Simulation summary

[LDA] ordered Ga0.5Al0.5As (P-3m1, #164), (11-20) face, 7.5 Å film: density of states within about 0.2 eV of the Fermi energy = 0.306 states/eV per atom
[r2SCAN] Pt2PdCu3 (P4/mmm, #123): density of states within about 0.2 eV of the Fermi energy = 0.836 states/eV per atom
[HSE06] MnPdS2 (R-3m, #166), (11-20) face, 6.2 Å film: density of states within about 0.2 eV of the Fermi energy = 0.279 states/eV per atom, near-EF spin polarization = 68.78 %, highest spin moment of any atom = 4.057 μB
[PBEsol] Nb2Ni (I4/mcm, #140): density of states within about 0.2 eV of the Fermi energy = 1.178 states/eV per atom
[PBEsol] Fe7Ir (I4/mmm, #139), (100) face, 8.0 Å film: density of states within about 0.2 eV of the Fermi energy = 1.065 states/eV per atom, highest spin moment of any atom = 2.724 μB
[LDA] Pt3Pd (P63/mmc, #194), (0001) face, 4.6 Å film: density of states within about 0.2 eV of the Fermi energy = 2.035 states/eV per atom
[PBEsol] Ta2Mo (I4/mmm, #139): density of states within about 0.2 eV of the Fermi energy = 0.930 states/eV per atom, mean Fermi velocity ⟨vF⟩ = 5.047 10⁵ m/s
[PBEsol] CoNi3Al3 (Imm2, #44), (100) face, 4.0 Å film: density of states within about 0.2 eV of the Fermi energy = 1.104 states/eV per atom, near-EF spin polarization = -34.18 %, highest spin moment of any atom = 1.533 μB
[WC] Pd (R-3m, #166), (0001) face, 4.5 Å film: density of states within about 0.2 eV of the Fermi energy = 2.344 states/eV per atom
[PBEsol] CrP2, (100) film, about 7 Å thick, with Mo for the outermost Cr: density of states within about 0.2 eV of the Fermi energy = 0.543 states/eV per atom
[PBEsol] ordered Sb2Se1.5Te1.5 (Immm, #71), (010) face, 6.0 Å film (remark: doubtful): density of states within about 0.2 eV of the Fermi energy = 0.769 states/eV per atom
[SCAN+rVV10] Mn2IrAl (F-43m, #216), (110) face, 8.3 Å film: density of states within about 0.2 eV of the Fermi energy = 0.485 states/eV per atom, near-EF spin polarization = 1.00 %, highest spin moment of any atom = 4.128 μB
[PBEsol] KAgF5, (100) film, about 13 Å thick (on the ordered crystal's own axes), with Br for the outermost F: density of states within about 0.2 eV of the Fermi energy = 0.373 states/eV per atom
[MS-PBEl] Er2O2Se (P-3m1, #164): density of states within about 0.2 eV of the Fermi energy = 2.034 states/eV per atom, near-EF spin polarization = -97.43 %, highest spin moment of any atom = 2.792 μB
[PBEsol] Nb4W3Mo2 (P-3m1, #164): density of states within about 0.2 eV of the Fermi energy = 0.504 states/eV per atom, Voigt–Reuss–Hill shear modulus = 99.45 GPa, Young's modulus (Voigt–Reuss–Hill average) = 263.2 GPa, elastic stiffness coefficient c11 = 376.1 GPa, elastic stiffness coefficient c12 = 182.4 GPa, elastic stiffness coefficient c13 = 190.8 GPa
[PBEsol] Ba2Pt2Al (R-3m, #166): density of states within about 0.2 eV of the Fermi energy = 0.703 states/eV per atom, elastic stiffness coefficient c11 = 71.34 GPa, elastic stiffness coefficient c12 = 30.69 GPa, elastic stiffness coefficient c13 = 2.69 GPa, elastic stiffness coefficient c33 = 23.16 GPa, elastic stiffness coefficient c44 = -3.75 GPa
[LDA] ScInAl (P-6m2, #187), (11-20) face, 13.9 Å film: density of states within about 0.2 eV of the Fermi energy = 0.550 states/eV per atom
[HSE06] ordered Ba0.75Sr0.25 (P-6m2, #187), (11-20) face, 8.6 Å film (remark: doubtful): density of states within about 0.2 eV of the Fermi energy = 1.130 states/eV per atom
[PBEsol] YAgAl (P-6m2, #187), (11-20) face, 4.6 Å film (remark: doubtful: the cells may differ in a second way, such as a distortion that only some of them made, so their differences needn't come from the stated change): density of states within about 0.2 eV of the Fermi energy = 1.068 states/eV per atom
[r2SCAN] Hf6CuAs2 (P-62m, #189), (10-10) face, 19.0 Å film: density of states within about 0.2 eV of the Fermi energy = 0.749 states/eV per atom
[PBEsol] Ba5ZnIn2, (010) film, about 7 Å thick (on the ordered crystal's own axes), with Sr for the outermost Ba: density of states within about 0.2 eV of the Fermi energy = 0.781 states/eV per atom
[PBEsol] Nb3CrAl2C2 (P3m1), (11-20) surface, 7.6 Å film: density of states within about 0.2 eV of the Fermi energy = 0.682 states/eV per atom, near-EF spin polarization = 2.81 %, highest spin moment of any atom = 1.457 μB
[SCAN+rVV10] W3Cr (Fm-3m, #225), (110) face, 4.4 Å film (remark: doubtful): density of states within about 0.2 eV of the Fermi energy = 0.999 states/eV per atom
[HSE06] Sc3Co2Si4 (C2/m): density of states within about 0.2 eV of the Fermi energy = 0.368 states/eV per atom
[HSE06] LaYAg2 (Fm-3m), (110) surface, 7.8 Å film (remark: doubtful): density of states within about 0.2 eV of the Fermi energy = 0.840 states/eV per atom
[HISS] D019 Ti3Sn (P63/mmc), (10-11) surface, 10.3 Å film: density of states within about 0.2 eV of the Fermi energy = 0.641 states/eV per atom
[LDA] Sc4TiIn5 (P4/mmm), (110) surface, 4.4 Å film: density of states within about 0.2 eV of the Fermi energy = 1.086 states/eV per atom, near-EF spin polarization = 8.46 %, highest spin moment of any atom = 1.076 μB
[PBEsol] TiPdSi (P-62m, #189), (10-10) face, 3.7 Å film: density of states within about 0.2 eV of the Fermi energy = 1.288 states/eV per atom
[WC] V8Mo4Cr (C2/m), (110) surface, 7.6 Å film: density of states within about 0.2 eV of the Fermi energy = 1.225 states/eV per atom
[BEEF-vdW] Pd2Au4In3, (001) film, about 8 Å thick (on the ordered crystal's own axes), with Ga for the outermost In: density of states within about 0.2 eV of the Fermi energy = 0.321 states/eV per atom
[BEEF-vdW] IrSn2, (311) film, about 8 Å thick: density of states within about 0.2 eV of the Fermi energy = 0.755 states/eV per atom
[PBEsol] Sc2NbZn (P4/mmm, #123), (110) face, 4.3 Å film: density of states within about 0.2 eV of the Fermi energy = 1.013 states/eV per atom